Computed values

Sr5Rh2Pd2Ge4H5F (I-4m2) / DFT (PBEsol) / magnetic moment per atom 0.00 μB per atom
TiNbMn₂Co₄ (P4/mmm, no. 123) / DFT (PBEsol) / smallest principal value of the phonon-limited resistivity tensor at 300 K 16.84 micro-ohm cm / average phonon-limited current spin polarization -31 % / absolute value of the average spin polarisation of the phonon-limited current 31 % / max. current spin polarization P_max over all directions (e–ph scattering only) 39 %
K2C8(BH4) (R3m) / DFT (PBEsol) / volume per atom 12.3 Å³ per atom
Li3MgSbO5 (P-1) / DFT (r2SCAN) / ΔEf -2.23 eV/atom
HgBe₃F₆ (R3m, no. 160) / r2SCAN+rVV10 / ΔEf -3.11 eV/atom
Cs2TlCuTiTe4 (P212121), temperature: 300 / Boltzmann equation in PET-MAD, on a structure that the potential relaxed and DFT didn't / Tr(κL)/3 at 300 K (BTE, ML interatomic potential) 0.22 W/m·K / largest principal value of the lattice thermal conductivity tensor at 300 K (machine learning interatomic potential, phonon BTE) 0.31 W/m·K / smallest eigenvalue of κ_lat (ML potential, phonon BTE, T = 300 K) 0.17 W/m·K / ratio of maximum to minimum directional lattice thermal conductivity at 300 K from the Boltzmann transport equation with a machine learning interatomic potential 1.76 / average isotopically pure lattice thermal conductivity at 300 K (BTE, machine-learning potential) 0.23 W/m·K / average fractional linewidth Γ/ω at T = 300 K from the phonon BTE with an ML potential 5.38 %
LaCo₄Sn₃Sb₉ (P1, no. 1) / perturbation theory (r2SCAN) / ion-clamped dielectric constant passed to AMSET 35.3
beta-LiAl (Fd-3m) / DFT (r2SCAN) / mass per unit volume 1.77 g/cm^3 / energy relative to competing phases -16 meV per atom / cohesive energy per atom 2.78 eV/atom / DOS at EF 0.16 per eV per atom; vs experiment: density 1.725 g/cm³ (δ, cubic)
L12 HfPt3 (Pm-3m) / Meep, on r2SCAN / WGP extinction ratio at 365 nm 41.1 dB / WGP transmission T (λ = 365 nm) 65 %
Ta₃Ni₂Be₇ (R3̄m, no. 166) / DFT (r2SCAN) / magnetic moment per atom 0.00 μB per atom
GdLu₃O₆ (Ia3̄, no. 206) / DFT (r2SCAN) / shear modulus μ 70 GPa / Young's modulus E 184 GPa
Ca₂Rh₃In (R3̄m, no. 166) / DFT (r2SCAN) / mass per unit volume 7.29 g/cm^3 / energy relative to competing phases 9 meV per atom / cohesive energy per atom 4.34 eV/atom / DOS at EF 0.52 per eV per atom
Al₇Sn₂GeSiSb₇ (P3m1, no. 156), temperature: 300 / Boltzmann equation in the hybrid HSE06 / HSE06-BTE ⟨κl⟩ at 300 K 39.59 W/m·K / lowest principal lattice thermal conductivity (LTC) at 300 K from an HSE06 phonon BTE calculation 30.65 W/m·K / κL anisotropy (max/min) at 300 K from the HSE06 phonon BTE 1.44 / mean ratio of phonon linewidth to phonon frequency at 300 K from the Boltzmann equation with HSE06 force constants 0.21 %
Sc2Hf5N8 (I4/mmm) / r2SCAN, for the best-conducting or the mean polarisation / lowest plasmon energy for the electric field along the most conductive direction or averaged over directions 1.80 eV
TiBe2Si2 (I4/mmm) / DFT (PBEsol) / magnetic moment per atom 0.00 μB per atom
NaYSnTe₃ (C2/m, no. 12) / hybrid DFT (HSE06) / calculated minimum direct band gap 1.03 eV
HgSn₄ (P6/mmm, no. 191) / DFT (r2SCAN) / mass per unit volume 8.21 g/cm^3 / energy relative to competing phases 106 meV per atom / cohesive energy per atom 2.59 eV/atom / DOS at EF 0.42 per eV per atom
InGa3 (Pm-3m) / r2SCAN+rVV10 / ωp,a 11.20 eV / b-axis plasma frequency 11.20 eV / ωp (E ∥ c) 11.20 eV / largest principal plasma frequency 11.20 eV
Sc₃HfN₄ (Pm3̄m, no. 221) / DFT (r2SCAN) / net transport spin polarization along the majority-spin direction 0.00 % / smallest principal value of the plasma frequency tensor 5.06 eV / largest principal plasma frequency 5.06 eV / ρλ figure of merit 17.6 10⁻¹⁶ Ω m² / best-axis ρλ product 17.6 10⁻¹⁶ Ω m² / ρ0λ along the worst transport axis 17.6 10⁻¹⁶ Ω m²
Mo2SiSe4S2 (P-3m1) / HSE06+D3 / calculated band gap 0.72 eV
K₂Na₂Ta₃WO₁₂ (R3m, no. 160) / DFT (r2SCAN) / volume per atom 12.3 Å³ per atom
Ag₂BiHg₂Al₄SbTe₆ (Pmm2, no. 25) / DFT (r2SCAN) / mass per unit volume 5.94 g/cm^3 / energy relative to competing phases 75 meV per atom / cohesive energy per atom 2.75 eV/atom
MgAlSiP₃ (C222₁, no. 20) / DFT (r2SCAN) / shear modulus μ 43 GPa / Young's modulus E 109 GPa
LiLaMg2 (Cmcm), (130) surface / DFT (r2SCAN) / surface energy 0.77 J m-2
Fe2GeS4 (I-42m) / DFT (r2SCAN) / volume per atom 20.8 Å³ per atom
V2C (Pbcn), (121) surface / DFT (r2SCAN) / surface energy 3.12 J m-2
LiC₅ (C2/m, no. 12) / DFT (r2SCAN) / ΔEf -0.01 eV/atom
InSb₃O₆ (I4̄2m, no. 121), (110) surface / r2SCAN+rVV10 (remark: perhaps lowered by a distortion) / surface energy 0.76 J m-2
defect chalcopyrite ZnGa2S4 (I-4) / DFT (r2SCAN) / volume per atom 21.0 Å³ per atom
HgNiO₂ (R3̄m, no. 166), temperature: 300 / Boltzmann equation in PET-OMat, on a structure that the potential relaxed and DFT didn't / fractional contribution of the wave-like channel to κph at T = 300 K from the BTE using a machine-learning potential (MLP) 0.66 % / τ_4ph⁻¹/τ_tot⁻¹ for heat-carrying phonons at T = 300 K (machine-learned potential, Boltzmann equation) 7.6 % / MFP below which phonons contribute 50% of κ_lat at 300 K (ML potential, BTE) 69.6 nm / 300 K lattice thermal conductivity (LTC) along a from the Peierls–Boltzmann equation using a machine-learned potential 13.99 W/m·K / b-axis lattice thermal conductivity at 300 K (machine-learned interatomic potential, phonon BTE) 13.99 W/m·K / lattice contribution to the c-axis thermal conductivity at 300 K from Boltzmann transport theory with a machine learning potential (MLP) 28.27 W/m·K
Ca₂Sb (I4/mmm, no. 139) / DFT (r2SCAN) / ΔEf -1.06 eV/atom
CsTl₃Sn₄S₆ (R3, no. 146) / r2SCAN+rVV10 / mass per unit volume 5.05 g/cm^3 / energy relative to competing phases 111 meV per atom / cohesive energy per atom 3.37 eV/atom